{"formula": "Cd4Se2STe", "sg": "Cm, No. 8", "xc": "PBEsol", "mixing energy relative to Cd4Se3Te and Cd4S3Te in the Cm structure [meV atom⁻¹]": 3.442}
{"formula": "Cd4SeS2Te", "sg": "Cm, No. 8", "xc": "LAK", "remark": "doubtful: it includes the strain energy of another functional's geometry", "mixing energy relative to Cd4Se3Te and Cd4S3Te in the Cm structure [meV atom⁻¹]": 2.025}